## CuS [Fm-3m]
WC results
remark: doubtful: it includes the strain energy of another functional's geometry
energy relative to the P42/mmc structure: 1.44 meV/atom

## rock-salt ZnO [Fm-3m], started as C2/c
MACE-MPA-0 (machine-learned potential) results
energy relative to the P42/mmc structure: -151.0 meV/atom